hybrid DFT (HSE06) predicts that X1-yttrium orthosilicate has a magnetic moment of 0.00 μB/atom.
DFT (r2SCAN) gives ordered In$_{1.0625}$Al$_{0.9375}$O$_{3}$ (space group P$\bar{1}$) a magnetic moment of 0.00 μB/atom.
DFT (r2SCAN) gives LiGeB$_{6}$ (space group Cmce) a magnetic moment of 0.00 μB/atom.
DFT-PBEsol predicts that NaTi2Ta2N5 (space group C2/m) has a magnetic moment of 0.00 μB/atom.
DFT (r2SCAN) gives MnFe$_{2}$Hg (space group P4/nmm) a magnetic moment of 2.32 μB/atom.
hybrid DFT (HSE06) gives ZnZr(BO$_{3}$)$_{2}$ (space group R$\bar{3}$) a magnetic moment of 0.00 μB/atom.
DFT (r2SCAN) predicts that Li$_{6}$BaCa$_{3}$P$_{2}$N$_{8}$ (space group P$\bar{3}$m1) has a magnetic moment of 0.00 μB/atom.
HSEsol predicts that K$_{7}$Ba$_{8}$Nb$_{8}$(SH)S$_{31}$ (space group P1) has a magnetic moment of 0.00 μB/atom.
r²SCAN+U predicts that PtTi$_{16}$V$_{7}$O$_{40}$ (space group P$\bar{1}$) (remark: the magnetic order is undecided) has a magnetic moment of 0.05 μB/atom.
r²SCAN+rVV10 predicts that Ba$_{3}$TiSnS$_{7}$ (space group P6$_{3}$) has a magnetic moment of 0.00 μB/atom.
DFT (r2SCAN) gives SrNdAlGeO$_{6}$ (space group R3) (remark: 4f moments left out) a magnetic moment of 0.00 μB/atom.
DFT (r2SCAN) gives Zr8Co7Bi8 (space group Pm) a magnetic moment of 0.00 μB/atom.